First-principles data

Formula, Symmetry, System, Theory, Remark, Result
borophosphosilicate glass with three B and two P to 14 Si (modelled as Si28B6P4O75), -, "reaction B-O + HF → B-F + H-O of one molecule with one B-O bond, at one 1.36 Å bond picked as typical, with the attacked B bonded to 3 O, and the leaving O to 1 B and 1 Si at an angle of 124° to the bond", rev-vdW-DF2 on r2SCAN+rVV10 geometries, not checked against measurements; the glass is a bond-switching model, relative energy ΔE of the reactant complex (free gas + empty glass = 0) -0.35 eV
zinc-blende GaAs, -, "C_As center, in its lowest form at each charge", HSE06, -, "shift of the defect formation energy on -1.5% hydrostatic volume change, q = -1, Fermi level pinned at the valence band maximum -194 meV; shift of the defect formation energy on +1.5% hydrostatic volume change, q = -1, Fermi level pinned at the valence band maximum 185 meV; strain-induced shift in formation energy under -2% in-plane biaxial strain on (001), q = -1, E_F = E_VBM -382 meV; strain-induced shift in formation energy under +2% in-plane biaxial strain on (001), q = -1, E_F = E_VBM 141 meV; change in defect formation energy at -1% strain under uniaxial stress along [110], charge state -1, Fermi level at the VBM -132 meV; change in defect formation energy at +1% strain under uniaxial stress along [110], charge state -1, Fermi level at the VBM 36 meV"
short-circuited Ru(0001)/Pca2_1-Hf₀.₅Zr₀.₅O₂(111)/Ru(0001) heterostructure, -, "6 cation planes thick, ordered alloy, hcp Ru strained to fit the film, abrupt single-domain model, polarization counted from cubic fluorite, with Ta in place of all the outermost cations and 1/2 O added for each outermost cation at its top interface, polarized toward the top interface, at the interface that the polarization points away from", r2SCAN+rVV10, not checked against measurements; the film became distorted at an interface, interface distance d from the film's terminal cations to the electrode's first atomic layer 2.87 Å; electrode rumpling (first atomic layer) 0.14 Å; areal Bader charge density of the nearer half of the electrode 1.12 e/nm²; average atoms-in-molecules (AIM) charge q(O) of the film's outermost oxygen -1.25 e; maximum height of the film's O atoms above its outermost cation plane 0.95 Å
reaction CoCp2(g) + AlH(CH3)2(g) → CoAl(s) + 4 CH3CCH(g) + 1/2 H2(g), -, -, RPBE//rev-vdW-DF2, "this method missed its lab check, putting depositions too far uphill", electronic energy of reaction 3.36 eV; Gibbs free energy of reaction at 200 °C and 1 bar partial pressure of each gas 1.35 eV; Gibbs free energy of reaction at 300 °C and 1 bar partial pressure of each gas 0.96 eV; Gibbs free energy of reaction at 400 °C and 1 bar partial pressure of each gas 0.58 eV
a-InGaZnO (In:Ga:Zn = 1:3:2), -, "Ga atom (bonded to 5 O; 3.12 Å from the defect) at interstitial H (charge +1; as a hydroxyl; nearest metals Zn at 2.4 Å, In at 2.5 Å, In at 2.8 Å, Ga at 2.9 Å and Zn at 2.9 Å)", r2SCAN, "such values missed their lab check; a learned potential made the glass; the sign means little, as η is near 1", ⁷¹Ga quadrupolar coupling constant C_Q 12.2 MHz; asymmetry η_Q of the quadrupole coupling tensor 0.93
clean InP (110) facet, -, "reaction Bi (adatom) + P (top layer) → Bi (top layer) + P (adatom) (an adatom's exchange into the top layer), 1.47 nm² cell", RPBE//r2SCAN+rVV10, not checked against measurements, reaction energy 0.58 eV
gas-phase dissociation Sn(OH)(OiPr)⁻ → Sn(OiPr)⁻ + OH, -, -, ωB97M-V//ωB97X-D3(BJ), not checked against measurements, E_diss at 0 K 3.78 eV
conversion of adsorbed Al(CH₃)₃ and adsorbed TaI₅ into adsorbed Al(CH₃)₃I and adsorbed TaI₄ on Al-terminated Al₃Ta(110), -, -, harmonic transition-state theory on RPBE//rev-vdW-DF2, "only an estimate, as no saddle converged; further bonds break past the saddle", "log10 of the forward reaction rate per site in s⁻¹ at unit coverages and 200 °C 3.4; log10 of the forward reaction rate per site in s⁻¹ at unit coverages and 300 °C 4.9; log10 of the forward reaction rate per site in s⁻¹ at unit coverages and 400 °C 6.0; log10(k_rev/s⁻¹) at 300 °C, per site at unit coverages -6.0"
electron-impact fragmentation of SbO₂Br gas into the cation SbO₂⁺ and the atomic anion Br⁻, -, -, B2GP-PLYP-D3(BJ)//ωB97X-D3(BJ), not checked against measurements; a ground state's spin is unsure, thermochemical onset at 0 K 9.16 eV
IrO(OH) + O channel of gas-phase IrO₂(OH) dissociation, -, -, ωB97M-V//ωB97X-D3(BJ), not checked against measurements, bond cleavage energy at 0 K 4.28 eV
zinc-blende Si₀.₅Ge₀.₅, "F4̄3m, cubic", "Cuᵢ center, an ordered alloy, in its lowest form at each charge", HSE06, not checked against measurements, "charge-state +1 relaxation volume, Fermi level pinned to the valence band edge 7.8 Å^3; relaxation volume ΔV_rel of the +1 charge state, Fermi energy at the conduction band edge 5.0 Å^3; biaxial strain coefficient of the formation energy ((001) plane, tensile strain positive) in charge state +1, Fermi energy at the valence-band maximum -54 meV/%; strain derivative of the defect formation energy under uniaxial tension along [110], charge state +1, Fermi level at the VBM -26 meV/%"
Si–C bond-breaking reaction of Si(CH₂SiH₃)₂(OH)-CH₂SiH₃ (a cluster modeling SiC or SiCO) with OH⁻ in water, -, "3 further explicit waters, etchant at 1 mol/L, associative path", LC-ωPBE-D3(BJ)/SMD//B3LYP-D4, this method missed its lab check, "ΔG_RC relative to isolated reactants (T = 25 °C) 1.5 kJ/mol; Gibbs free energy change at 25 °C from the separated reactants to transition state 1 (Si-O bond-forming step) 74.7 kJ/mol; G_rel of the intermediate (adduct, 25 °C, separated reactants as reference) 54.8 kJ/mol; ΔG of TS2 vs. separated reactants (Si–C cleavage + H transfer, 25 °C) 134.2 kJ/mol; Gibbs free energy of the product complex relative to the separated reactants at 25 °C -69.1 kJ/mol"